First-principles data

Formula  Symmetry  Functional  Result
BaW₃O₉  Pmma  r²SCAN+U  W–O nearest-neighbor distance 1.84 Å; Ba–O nearest-neighbor distance 2.71 Å
ScAuGe  P6̄m2  r2SCAN meta-GGA  Au–Ge nearest-neighbor distance 2.56 Å; Sc–Ge nearest-neighbor distance 2.85 Å; Sc–Au nearest-neighbor distance 2.87 Å
Na₃ScAs₂Se₆  C2/m  r2SCAN meta-GGA  As–Se nearest-neighbor distance 2.71 Å; Sc–Se nearest-neighbor distance 2.72 Å; Na–Se nearest-neighbor distance 2.97 Å
Ba₂Ag  Pnma  r2SCAN meta-GGA  Ba–Ag nearest-neighbor distance 3.43 Å